{"compound": "W3Mn", "space_group": "Fm-3m", "method": "revTPSS", "volume [Å³ per atom]": 14.5}